| Formula | System | Theory | Remark | E(ε) − E(0) [meV/atom] | Longitudinal stress in uniaxial tension (+) or compression (−) [GPa] |
|---|---|---|---|---|---|
| B8 FeO | +4.5% strain along the [11-20] axis, no transverse cell relaxation | PET-OMat-S (machine-learned potential) | doubtful: it relaxed to a cell whose proportions differ from the given one's by over 8% | 12.09 | 7.331 |